Simulation summary

Within DFT (r2SCAN), the (1 0 0) facet of SnNi2Sc2 [P4/mbm] (7.0 Å thin film) is found to have an electronic DOS in a window of about ±0.2 eV centered on the Fermi energy of 0.637 states/eV per atom.